Simulation summary

We ran r2SCAN on rhombohedral Cu<sub>6</sub>SnWSeS<sub>7</sub> in R3m and found that its ΔH<sub>f</sub> is -0.5 eV/atom.

We ran PBEsol on tetragonal AuPd<sub>2</sub>In in P4/mmm and found that its volume per atom is 16 Å³ per atom.

When trigonal GaBP<sub>2</sub> in P3m1 is calculated with RPA@r2SCAN, the ΔH<sub>f</sub> is -0.2 eV/atom.

When Sc2SeTe2 in R-3m is calculated with LDA, the electronic density of states near the Fermi level (within about 0.2 eV) is 0.143 states/eV per atom.